At the DFT (PBEsol) level, Ba2La4SO7 (space group R3m) shows a formation energy of -3.05 eV/atom.
According to DFT (r2SCAN), Ag2CdSiTe4 (space group I-42m) has a formation energy of -0.22 eV/atom.
At the DFT (LDA) level, TaW3C2N2 (space group P3m1) (remark: doubtful: it includes the strain energy of another functional's geometry) shows a formation energy of -0.61 eV/atom.
According to DFT (r2SCAN), TiIr4Al5 (space group P4/mmm) has a formation energy of -0.92 eV/atom.
At the DFT (r2SCAN) level, CsBa2TaO5 (space group Immm) shows a formation energy of -2.92 eV/atom.
At the PET-OMat-S (machine-learned potential) level, Au4AgSn3 (space group Pmm2) shows a formation energy of -0.14 eV/atom.
At the BEEF-vdW level, In3Ga (space group I4/mmm) shows a formation energy of 0.03 eV/atom.
According to DFT (PBEsol), TaNi (space group P4/nmm) has a formation energy of -0.26 eV/atom.
According to DFT (r2SCAN), Cu2ZnSiSSe3 (space group Cm) has a formation energy of -0.53 eV/atom.
According to DFT (r2SCAN), MoAu3Zn2 (space group P4/mmm) has a formation energy of -0.03 eV/atom.
According to rMS-RPBEl, ZnAu2Al (space group P4/mmm) has a formation energy of -0.34 eV/atom.
According to optB88-vdW, Ga3SeS (space group P2/m) has a formation energy of -0.42 eV/atom.
According to DFT (PBEsol), Ba3SrN4I2 (space group P1) has a formation energy of -1.15 eV/atom.
According to rVV10, Sb4S3SeTe2 (space group R3m) has a formation energy of -0.24 eV/atom.
At the LAK level, TaW3 (space group P4/mmm) shows a formation energy of -0.07 eV/atom.
At the TPSS level, GePb9 (space group R3m) (remark: doubtful: it includes the strain energy of another functional's geometry) shows a formation energy of 0.37 eV/atom.
At the WC level, Hf3Zn2In (space group P4/mmm) (remark: doubtful: it includes the strain energy of another functional's geometry) shows a formation energy of -0.20 eV/atom.
According to hybrid DFT (HSE06), NaAgF2 (space group P2_1/m) (remark: doubtful: it includes the strain energy of another functional's geometry) has a formation energy of -1.94 eV/atom.
According to DFT (r2SCAN), C11b Cr2Al (space group I4/mmm) has a formation energy of 0.03 eV/atom. When it is measured, the formation enthalpy is -32.7 kJ/mol (C11).
According to SCAN, Mg3SSe2 (space group Immm) (remark: doubtful: it includes the strain energy of another functional's geometry) has a formation energy of -1.51 eV/atom.
According to DFT (PBEsol), KNa2LaI6 (space group R3) has a formation energy of -1.57 eV/atom.
At the DFT (PBEsol) level, PbCd3Te4 (space group Cm) shows a formation energy of -0.29 eV/atom.
At the DFT (PBEsol) level, BaCd2 (space group Fd-3m) shows a formation energy of -0.29 eV/atom.
At the MACE-MPA-0 (machine-learned potential) level, Ge6STe5 (space group P-3m1) shows a formation energy of -0.10 eV/atom.